At the r²SCAN+rVV10 level, TaWS2Se2 in P3m1 shows a mean density of states in a window of roughly ±0.4 eV centred on EF of 0.336 states/eV per atom.
According to SevenNet-0+D3(BJ) (machine-learned potential), the (010) surface plane of SnHfO4 in Cmmm, No. 65 (thickness t = 6.8 Å) has a specific surface energy of 1.2 J/m2.
According to DFT-PBEsol, a neutral vacancy on the C sublattice (next to 3 Ta and 3 W) in WTa3C2 in P3m1, No. 156 (calculated in a cell of 24 atoms) has a mean density of states in a window of roughly ±0.4 eV centred on EF of 0.494 states/eV per atom.
At the PET-MAD-S 1.6 (machine-learned potential) level, Ga2In3P3As2 in Cm, No. 8 shows a bulk modulus B0 of 64 GPa.